DFT results

Crystal, Symmetry, System, Method, Remark, Result
amorphous Ga-Zn-O with Ga:Zn = 5:1, -, "O atom (bonded to 3 Ga; 3.11 Å from the defect) at an O vacancy with two H 2.7 and 4.2 Å away (charge +2; as one H on metal and a hydroxyl; the missing O was bonded to 3 Ga; the metals nearest to the vacant site are Ga at 2.0 Å, Ga at 2.1 Å, Ga at 2.4 Å, Ga at 2.8 Å and Ga at 3.4 Å)", r2SCAN meta-GGA, such values missed their lab check; a learned potential made the glass, ¹⁷O QCC (C_Q) 6.65 MHz; EFG tensor asymmetry 0.38
monoclinic (P21/c) ZrO2 with Si on 6.25% of the cation sites and Ce on 6.25% of the cation sites, -, "stress-free, one quasi-random Zr28Si2Ce2O64 cell", DFT-LDA, not checked against measurements; the monoclinic phase is strongly distorted, energy above the polar orthorhombic phase (Pca2_1) -39.2 meV per formula unit
otherwise H-covered Si(111), -, "band of the wag of SiH2 bonded to two Si (one mode per cell) at the reacting site after the step Si2H6(g) → Si2H5* + H* (at two neighbouring top atoms (bare Si and bare Si)), 1.2 nm² cell", DFT (PBEsol), "not checked against measurements; the product may have lower forms; rough, from few k-points", IR band intensity per simulation cell (sum over both field directions parallel to the surface) 44 km/mol
ordered Hf₀.₅Zr₀.₅O₂, "Pc, #7", "substitutional tungsten impurity at the hafnium site complexed with a substitutional yttrium impurity at the hafnium site, polar orthorhombic phase, Hf and Zr in alternate (001) planes, charge 0, spin 1/2, about C1 symmetry, nucleus: O with 1 W at 2.00 Å, 2 Zr at 2.15 to 2.27 Å and 1 Hf at 2.36 Å, 2.0 Å from the atom with the most spin", r2SCAN on HSE06 geometries, -, electric quadrupole interaction constant eQV_zz/h of O-17 -2.66 MHz; spin density integrated over the atom's Voronoi cell 0.027 electrons
c-In₂O₃, -, "substitutional yttrium impurity at the indium site, indium site of C2 point symmetry, charge q = +2, scattering from mobile carriers omitted, [defect] = 1 × 10²⁶ m⁻³", r2SCAN + T-matrix and Boltzmann transport, this method missed its lab check on dopants that give free carriers; the defect's scattering is probably a little low, phonon thermal conductivity at room temperature with defect-induced force-constant changes but no mass difference 11.0 W/mK
reaction TiCl4* + Al* → TiCl3* + AlCl* on Al-terminated γ-TiAl(110) precovered with 17.5 Al per nm², -, lateral cell area: 1.37 nm², optB88-vdW//rev-vdW-DF2, "the same calculation in rev-vdW-DF2 missed its lab check on clean surfaces' barriers; the barrier may be too low, as DFT didn't follow the whole path; DFT didn't follow the whole path", activation energy relative to the separately adsorbed reactants 0.32 eV
zinc-blende BN, -, "substitutional zirconium impurity at the boron site complexed with a boron vacancy, lowest-energy state along the hop path", HSE06 hybrid DFT, not checked against measurements, "min eig(Pij), elastic dipole tensor, q = -2, EF − E_VBM = 0 (positive for expansion) 15.9 eV; elastic dipole tensor, middle principal component, q = -2, EF at VBM, positive if the defect expands the lattice 47.8 eV; largest principal elastic dipole component, q = -2, Fermi level referenced to and set at the VBM (positive sign for lattice dilation) 60.3 eV"
polar orthorhombic (Pca21) Hf₀.₅Zr₀.₅O₂ with Y on 6.25% of the cation sites and Ta on 6.25% of the cation sites, -, "(001) thin film, in-plane biaxial strain +2%, one Hf₁₄Zr₁₄Y₂Ta₂O₆₄ quasirandom supercell, homogeneous ferroelectric switching with the path passing through the tetragonal polymorph", DFT-LDA, "not checked against measurements; the tetragonal structure is no minimum here, so the path may pass by others", "ΔE(reversed − initial), same dopant site occupancy -4.1 meV per formula unit; Psp (half the switching charge along c) 49.6 μC cm⁻²"
tetragonal rutile SnO₂, -, "substitutional zinc impurity at the tin site complexed with an oxygen vacancy, global-minimum configuration found for each charge state", HSE06 hybrid DFT, not checked against measurements, defect relaxation volume in charge state +1 at EF = E_VBM 2.2 Å³; Ω_rel for q = +1 with EF at the conduction-band minimum 11.0 Å³
face-centered cubic Ag, -, "magnesium substitutional complexed with a monovacancy, lowest-energy state along the hop path", RPBE, the same calculation in PBEsol missed its lab check, trace of the relaxation volume tensor -4.7 Å³
the reaction SiCl4* → SiCl3* + Cl* on Si-terminated NbSi2(10-12) precovered with 13.7 Si per nm², -, 1.53 nm² cell, r2SCAN+rVV10//rev-vdW-DF2, the same calculation in rev-vdW-DF2 missed its lab check on clean surfaces' barriers; the layer has a lower arrangement that the search missed, energy barrier for the surface reaction from the adsorbed initial state 0.46 eV; saddle-point energy with respect to the gaseous reactant 0.01 eV
"Cr/Rh(111) (single adatom, B step, triangular microfacet)", -, -, transition-state theory on r2SCAN+rVV10 with PBEsol's prefactor, this method missed its lab check on barriers; the slab's magnetism may be an artefact, k_edge per path for hopping along the step foot (T = 25 °C) 7.5e+06 s⁻¹; k_edge per path for hopping along the step foot (T = 100 °C) 8.7e+07 s⁻¹; k_edge per path for hopping along the step foot (T = 250 °C) 1.4e+09 s⁻¹; k_edge per path for hopping along the step foot (T = 400 °C) 6.7e+09 s⁻¹
"Re/o-ZrO₂/Re stack in short circuit ((111)-oriented Pca2_1 film, (0001)-oriented metal)", -, "monodomain layer 6 cation planes thick, abrupt junctions, hcp Re strained to be commensurate with it, P taken as the difference from cubic fluorite", r2SCAN+rVV10, not checked against measurements, "polarisation perpendicular to the film for its central atomic structure at E = 0, relative to Fm-3m fluorite 29.7 μC cm⁻²; electric displacement at the centre of the film 29.0 μC cm⁻²; out-of-plane lattice strain in the center of the film relative to bulk under the same in-plane strain 0.1 %; mean cation–anion relative polar displacement along the plane normal in the bulk 0.17 Å"
bond scission of adsorbed CCHC(O)O that gives CCHCO* and O* on platinum (111), -, -, optB88-vdW//rev-vdW-DF2, the same calculation in rev-vdW-DF2 missed its lab check, energy barrier for the surface reaction from the adsorbed initial state 1.34 eV
4 layers of GaS stacked AbbA CaaC AccA CaaC (anion sites in capitals), -, "bottom-up stacking notation, uppercase anions", DFT-LDA, not checked against measurements; the LDA lacks long-range dispersion, interlayer binding energy Eb per interface 8.46 meV/Å²
B4 ZnO, -, "substitutional copper impurity at the zinc site complexed with a substitutional sulfur impurity at the oxygen site, charge +1, spin 1, about Cs symmetry, nucleus: O with 1 Cu at 1.90 Å and 3 Zn at 2.02 to 2.03 Å, 1.9 Å from the atom with the most spin", PBEsol on HSE06 geometries, another electronic state than HSE06's, "isotropic ¹⁷O hyperfine constant A_iso -15.3 MHz; axial component of the ¹⁷O hyperfine tensor, (A∥ − A_iso)/2 -13.7 MHz; electric quadrupole interaction constant eQV_zz/h of O-17 -3.06 MHz; spin density integrated over the atom's Voronoi cell 0.193 electrons"
amorphous In-Ga-Zn oxide (In:Ga:Zn = 1:4:1), -, "O atom (bonded to 1 In, 1 Ga and 2 Zn; 2.94 Å from the defect) at an O vacancy holding one H (charge +1; as H on metal; the missing O was bonded to 1 In, 1 Ga and 1 Zn; nearest metals Ga at 1.9 Å, In at 2.1 Å, Zn at 2.2 Å, Ga at 3.5 Å and Zn at 3.6 Å)", r2SCAN meta-GGA, "such values missed their lab check; a learned potential made the glass; the sign means little, as η is near 1", ¹⁷O QCC (C_Q) -1.95 MHz; EFG tensor asymmetry 0.99
alpha-Al₂O₃, "R3̄c, #167", "substitutional calcium impurity at the aluminum site complexed with the copper interstitial, charge state 0", r2SCAN meta-GGA, -, Bader charge on a single Al atom at 0.3 Å from the defect centre 2.48 e; average Bader charge of 3 O atoms 1.7 Å from the defect center -1.65 e; average Bader charge of 3 O atoms 2.3 Å from the defect center -1.62 e; average Bader charge of 3 O atoms 3.5 Å from the defect center -1.62 e; average Bader charge of 3 O atoms 4.1 Å from the defect center -1.65 e; Bader charge on a single Al atom at 4.7 Å from the defect centre 2.51 e
Ni2Al3, P-3m1, "interstitial O next to a vacancy of Al, vacancy on the 2d Al site", LAK + defect scattering theory, "not checked against measurements; only metastable, as the same atoms are lower as a pair", orientationally averaged specific residual resistivity (dilute limit) 33.0 μΩ cm per at.%
zircon-type HfSiO₄, -, "substitutional iron impurity at the hafnium site, total magnetization (μB): 6 for q = 0, 5 for q = -1", HSE06 + one-dimensional multiphonon theory, "the spin is unsure; from an extrapolated curve; near or past the s-wave limit, so it only shows fast capture; such values missed their lab check badly, and real capture can be far faster", "hole capture cross section by direct multiphonon emission at room temperature for the defect in charge state -1 5.3e-14 cm²; hole capture cross section by direct multiphonon emission at 150 K for the defect in charge state -1 1.1e-13 cm²; hole capture cross section by direct multiphonon emission at 450 K for the defect in charge state -1 3.6e-14 cm²; nonradiative hole capture coefficient at room temperature, direct multiphonon emission, for a centre initially in charge state -1 3.3e-07 cm³/s; apparent activation energy Eσ for hole capture at charge -1, from the cross-section near 300 K -0.03 eV"
wurtzite GaN, "P6₃mc, #186", "substitutional arsenic impurity at the nitrogen site complexed with a substitutional boron impurity at the gallium site, total magnetization (μB): 0 for q = +2, 1 for q = +1", HSE06 + one-dimensional multiphonon theory, "one vibration describes it poorly; such values missed their lab check badly, and real capture can be far faster", "hole capture cross section by direct multiphonon emission at room temperature for the defect in charge state +1 1.2e-16 cm²; hole capture cross section by direct multiphonon emission at 150 K for the defect in charge state +1 1.1e-17 cm²; hole capture cross section by direct multiphonon emission at 450 K for the defect in charge state +1 3.6e-16 cm²; nonradiative hole capture coefficient at room temperature, direct multiphonon emission, for a centre initially in charge state +1 1.2e-09 cm³/s; apparent activation energy Eσ for hole capture at charge +1, from the cross-section near 300 K 0.08 eV"
B1 MgO, -, "substitutional iron impurity at the magnesium site, charge 0, spin 2, about C2h symmetry, nucleus: Mg with 6 O at 2.06 to 2.11 Å, 4.21 Å from the atom with the most spin, mean of 4 alike", DD-PBE0 on HSE06 geometries, -, ²⁵Mg nuclear quadrupole coupling constant -1.27 MHz; spin density integrated over the atom's Voronoi cell 0.003 electrons
monolayer H-MoTe₂ on a polar CuBiP₂S₆ monolayer, -, "√3×√3 on 1×1 cells, rotated by 30°, the polar layer strained to fit, the polar layer's dipole towards H-MoTe2, which lies on its side with the Cu", optB86b-vdW, not checked against measurements, valence band offset (H-MoTe2's edge minus the polar layer's) 0.865 eV; valence band edge of H-MoTe2 relative to the vacuum below the polar layer -5.382 eV; conduction band offset (H-MoTe2's edge minus the polar layer's) -0.015 eV; conduction band edge of H-MoTe2 relative to the vacuum below the polar layer -4.222 eV
zirconium carbide ZrC, "Fm3̄m, #225", "vacancy-mediated migration of iridium, C-site substitutional–vacancy pair, vacancy also on the C site", RPBE on r2SCAN geometries, not checked against measurements; activation energies built on it missed their lab check, "3D migration barrier 2.45 eV; peak energy of the highest impurity–vacancy exchange step, measured from the most strongly bound impurity–vacancy pair 1.00 eV"